Simulation summary

BEEF-vdW run on Ra2TeF2 (I4/mmm), Sb dopant on a Te site, 1 in 5 (remark: doubtful: differences from other cells or methods may come from unequal k-meshes, smearings or other settings) finished: maximum site-projected spin moment = 0.223 μB
rVV10 run on Bi12S23I (Cm) finished: maximum site-projected spin moment = 0.478 μB
r²SCAN+rVV10 run on PdBi2MnO6 (R3) (remark: not the ground state) finished: maximum site-projected spin moment = 2.899 μB
HLE16 run on MgMoF6 (C2/m) finished: maximum site-projected spin moment = 1.972 μB
optB88-vdW run on La2Ni2O5 (C2/c) (remark: doubtful: the moment doesn't fit the electron count, so bands are partly filled on this k-mesh) finished: maximum site-projected spin moment = 1.194 μB
DFT (r2SCAN) run on Li2MnTeO6 (R3) finished: maximum site-projected spin moment = 2.613 μB
SCAN run on MgTe (Imm2), As substituting for Te, under +0.5% of biaxial strain in the (110) plane, 1 in 16 finished: maximum site-projected spin moment = 0.285 μB
hybrid DFT (HSE06) run on Mg2MnI6 (P-31m), 2D form, 2 layers finished: maximum site-projected spin moment = 4.540 μB
r²SCAN+rVV10 run on MnNiF6(11-20) surface (R-3), 9.9 Å film finished: maximum site-projected spin moment = 2.828 μB
DFT (r2SCAN) run on Ba2MnB2O6(010) surface (C2/m), 8.0 Å film (remark: not the ground state) finished: maximum site-projected spin moment = 4.359 μB
DFT (r2SCAN) run on cubic rubidium nickel fluoride (Pm-3m) finished: maximum site-projected spin moment = 1.726 μB
hybrid DFT (HSE06) run on indium(III) antimonide (P3m1), Te dopant on an In site, 1 in 18 finished: maximum site-projected spin moment = 0.162 μB
DFT (r2SCAN) run on BaFeS2O8 (P-3) finished: maximum site-projected spin moment = 3.593 μB
r²SCAN+rVV10 run on SrMnF6 (R-3m) finished: maximum site-projected spin moment = 2.560 μB
hybrid DFT (HSE06) run on Cs2NaMnH6(11-20) surface (P-3m1), 12.4 Å film finished: maximum site-projected spin moment = 1.782 μB
r²SCAN+D3(BJ) run on H2VSeO5 (P-1) finished: maximum site-projected spin moment = 1.028 μB